V2AlC(0001) (P63/mmc) on a RuSb2(010) (Pnnm) substrate / r2SCAN+rVV10 / smallest cross-interface atomic separation 2.46 Å / interfacial dipole 0.21 eV
epitaxial SrHfO3 on Ge(001), with 4 added O atoms / r2SCAN+rVV10 (remark: not checked against measurements) / out-of-plane electronic dielectric constant of the film 4.22
P42/mbc SeO2(100) on Pnma BaBr2(001) / r2SCAN+rVV10 / work of interfacial separation 0.69 J m-2 / smallest cross-interface atomic separation 2.82 Å / interfacial dipole 0.87 eV
NbC on H-terminated diamond(110) / r2SCAN meta-GGA / γ_int 1.16 J m-2